Calculations on antipolar orthorhombic Pbca ZrO2 with cation fractions of 12.5% yttrium and 6.25% tungsten (fully relaxed Zr26Y4W2O64 supercell, one special quasi-random structure) with r2SCAN+rVV10 yield an effective coordination number of oxygen of 3.3 and an average bond distance of O to its bonded neighbors of 2.135 angstrom. Calculations on monoclinic Hf0.75Zr0.25O2 (P21/c) alloyed with Si at 6.25% of the metal sites (fully relaxed Hf23Zr7Si2O64 supercell, one special quasi-random structure) with r2SCAN+rVV10 yield an effective coordination number of oxygen of 3.1 and an average bond distance of O to its bonded neighbors of 2.073 angstrom. With r2SCAN+rVV10, we obtain for monoclinic (P21/c) ZrO2 with La on 3.12% of the cation sites and V on 3.12% of the cation sites (stress-free, one quasi-random Zr30LaVO64 cell) an effective coordination number of oxygen of 3.3 and an average bond distance of O to its bonded neighbors of 2.126 angstrom. Calculations on strontium and niobium co-doped HfO2, monoclinic P21/c polymorph, 3.12% and 6.25% of cation sites respectively (fully relaxed Hf29Nb2SrO64 supercell, one special quasi-random structure) with r2SCAN+rVV10 yield an effective coordination number of oxygen of 3.4 and an average bond distance of O to its bonded neighbors of 2.123 angstrom. Calculations on layered hexagonal Zn0.67Mg0.33O, held flat, with Zr substituted on 4.17% of cation sites and 4.17% of cation sites left vacant for charge compensation (fully relaxed Zn28Mg16Zr2O48 supercell, one special quasi-random structure) with r2SCAN+rVV10 yield an effective coordination number of oxygen of 4.4 and an average bond distance of O to its bonded neighbors of 2.028 angstrom. Calculations on rock salt ZnO with Na on 4.17% of the cation sites and Y on 4.17% of the cation sites (stress-free, one quasi-random Zn44Na2Y2O48 cell) with r2SCAN+rVV10 yield an effective coordination number of oxygen of 5.9 and an average bond distance of O to its bonded neighbors of 2.139 angstrom. With r2SCAN+rVV10, we obtain for zinc-blende-type Zn0.67Mg0.33O alloyed with Ca at a cation fraction of 16.7% (fully relaxed Zn24Mg16Ca8O48 supercell, one special quasi-random structure) an effective coordination number of oxygen of 3.8 and an average bond distance of O to its bonded neighbors of 1.997 angstrom. Calculations on polar orthorhombic (Pca21) Hf0.5Zr0.5O2 with Ti on 12.5% of the cation sites (clamped to the polar phase's (001) plane at -2% biaxial strain, in its own lowest orientation, one quasi-random Hf14Zr14Ti4O64 cell) with r2SCAN+rVV10 yield an effective coordination number of oxygen of 3.3 and an average bond distance of O to its bonded neighbors of 2.111 angstrom.